DFT results

Within r2SCAN+rVV10, Zr(NEtMe)4 adsorbed on hydroxylated hexagonal La2O3(0001), with 10.0 OH per nm² (coverage 0.83 per nm², intact) (remark: one of several forms of this termination; the surface is metastable, as it has a lower form; a bond of the surface opens) is found to have a shortest bond from adsorbate N to surface La of 2.76 Å, a shortest bond from adsorbate Zr to surface O of 2.27 Å, a shortest hydrogen bond (O-H···N, from the surface's H to the acceptor) of 1.70 Å, a largest change in Zr-N bond length on adsorption of 0.261 Å, a largest change in C-C bond length on adsorption of 0.015 Å and a largest change in C-N bond length on adsorption of 0.013 Å.